Computed values

rSCAN run on (110)-oriented aluminum antimonide surface (F4̄3m), slab thickness = 6.6 Å finished: electron affinity = 4.97 eV [lab value: electron affinity 3.65 eV (single crystal, (110) face, photoelectric threshold minus gap)]